crystal, symmetry, system, method, remark, result, measured
Sn2SiTe3S, Cm, -, PET-OMat-S (machine-learned potential), -, volume 36.6 Å³/atom, -
PdNiIn3, P-3m1, -, HSEsol, -, density of states within about 0.2 eV of the Fermi level 0.258 states/eV per atom, -
iron tetranitride, #2, -, DFT-PBEsol, -, density of states within about 0.4 eV of the Fermi level 0.336 states/eV per atom; spin polarisation near the Fermi level -16.70 %; largest spin moment on one atom 0.122 μB, -
InGa2N2As, #156, "In_As^× defect, 24-atom cell, chemical potentials of the pure elements", DFT-r2SCAN, -, formation energy 1.66 eV, -
Co-Ag-Al compound Co2AgAl3, #123, "Al_Co^× defect, 24-site supercell", DFT-r2SCAN, -, density of states within about 0.4 eV of the Fermi level 0.283 states/eV per atom; spin polarisation near the Fermi level 10.25 %; net spin moment of the cell 4.063 μB; largest spin moment on one atom 0.826 μB, -
ZnAl2SeTe3, #1, -, DFT-PBEsol, -, formation energy -0.49 eV/atom, -
zirconium molybdenum germanide (Zr2MoGe6), #21, "Mo_Zr^× defect, 36-atom cell, chemical potentials of the pure elements", rVV10, doubtful: it includes the strain energy of another functional's geometry, formation energy 1.23 eV, -
Cd4Hg2S3Se3, #25, "Li_Cd defect (site 4 of 4), 1/8 substitution", DFT-HSE06, -, calculated widest gap near the Fermi level 1.349 eV; calculated gap between filled and empty levels 0.000 eV, -
Hf-Ru-Zn compound Hf5RuZn4, #123, "Zr_Hf defect (site 1 of 3), 1/20 substitution", DFT-PBEsol, -, substitution energy -0.17 eV, -
barium nickel fluoride (Ba2NiF6), #164, -, DFT-r2SCAN, -, elastic constant C44 37.97 GPa; largest spin moment on one atom 1.745 μB; Poisson's ratio (Hill average) 0.300; longitudinal speed of sound in a polycrystal 4.768 km/s; transverse speed of sound in a polycrystal 2.549 km/s; elastic Debye temperature 349.2 K, "Ba2NiF6 (tetragonal, I4/mmm): ordered moment = 1.9 μB (for Ni, 4.2 K)"
Ti-W compound TiW6, #148, "(11-20) surface, film thickness 11.8 Å", DFT-PBEsol, -, work function 4.60 eV, -
KInH, R-3m, "Ba substituting for K, 1 in 8", DFT-HSE06, doubtful: it includes the strain energy of another functional's geometry, substitution energy -0.18 eV, -